Calculations on PdNiAuIn in Pmmm (-1% biaxial strain parallel to (001)) with HSE06 yield a lowest optical phonon frequency at Γ (imaginary shown as negative) of 90.85 cm-1.
With rVV10, we obtain for Te₂O₃F₂ in P1̄ (-1% biaxial strain parallel to (001)) a lowest optical phonon frequency at Γ (imaginary shown as negative) of 70.80 cm-1.